{"compound": "hafnium oxide", "space_group": "Pca2_1", "system": "tungsten substituting for hafnium, charge -3, spin 1/2, about C1 symmetry, nucleus: O with 1 W at 2.03 Å and 3 Hf at 2.04 to 2.86 Å, 2.03 Å from the atom with the most spin", "method": "DD-PBE0 on HSE06 geometries", "remark": "the electron may be partly the host's own", "isotropic ¹⁷O hyperfine coupling a [MHz]": 1.10, "axial ¹⁷O hyperfine coupling b (A∥ = a + 2b) [MHz]": -6.87, "net spin on the atom (in its Voronoi cell) [electrons]": 0.055}
{"compound": "m-zirconia", "system": "molybdenum substituting for zirconium, charge 0, spin 1, about C1 symmetry, nucleus: O with 3 Zr at 2.17 to 2.27 Å, 1 Mo at 2.20 Å and 1 O at 2.50 Å, 2.2 Å from the atom with the most spin", "method": "r2SCAN on HSE06 geometries", "remark": "in a test radical the isotropic part was over 25% off the all-electron value", "isotropic ¹⁷O hyperfine coupling a [MHz]": -0.56, "axial ¹⁷O hyperfine coupling b (A∥ = a + 2b) [MHz]": 1.88}
{"compound": "α-Al2O3", "space_group": "R-3c", "system": "F on O's site next to Ga on Al's site, charge 0, spin 1/2, about C1 symmetry, nucleus: O with 3 Al at 1.82 to 1.94 Å and 1 Ga at 2.21 Å, 2.21 Å from the atom with the most spin", "method": "DD-PBE0 on HSE06 geometries", "remark": "this charge is never the stable one", "isotropic ¹⁷O hyperfine coupling a [MHz]": -57.1, "axial ¹⁷O hyperfine coupling b (A∥ = a + 2b) [MHz]": -8.14, "quadrupole coupling eQVzz/h of ¹⁷O [MHz]": 2.55, "net spin on the atom (in its Voronoi cell) [electrons]": 0.054}